First-principles data

compound & space group & system & theory & result \\
\hline
rhombohedral Ge$_3$Si$_3$N$_8$ & R3 & - & HSEsol & calculated largest eigenvalue gap in the neighborhood of the Fermi level 4.615 eV; calculated HOMO-LUMO gap 4.615 eV \\
geversite (PtSb$_2$) & - & substitutional tin on the antimony site (SnSb), substituted fraction x = 1/16 & PET-OMat-S (machine-learned potential) & substitution energy E$_{sub}$ 0.16 eV \\